{"formula": "H-passivated Si(110), one H per top Si", "case": "reaction Si-H* + SiH3(NiPr2) → Si-SiH3* + HNiPr2 (ligand exchange on a hydrogen-ended surface), lateral cell area of 1.25 nm²", "xc": "r²SCAN+rVV10", "length of the new Si-Si bond in the product [Å]": 2.35}
{"formula": "2 × 1 H-covered (001) surface of cubic 3C-SiC", "case": "reaction SiCl2(g) + H* → SiHCl2* (insertion in a surface bond) at a surface Si atom, lateral cell area of 1.52 nm²", "xc": "r²SCAN+rVV10", "length of the new Si-Si bond in the product [Å]": 2.38, "length of the new Si-H bond in the product [Å]": 1.47}